Simulation summary

Calculations on Y₄CPSe₂ (#10) with r2SCAN yield an avg. Bader charge (Y) of 1.82 e, an avg. Bader charge (C) of -2.34 e, an avg. Bader charge (P) of -1.99 e and an avg. Bader charge (Se) of -1.47 e.